Calculated properties

GaAs, W dopant on a Ga site, charge 0, spin 1/2, about D2d symmetry, nucleus: As with 1 W at 2.45 Å and 3 Ga at 2.47 Å, 2.45 Å from the atom with the most spin, mean of 4 alike by PBEsol on HSE06 geometries (remark: the ground state is unsure) => quadrupole coupling eQVzz/h of ⁷⁵As -69.2 MHz, net spin on the atom (in its Voronoi cell) 0.012 electrons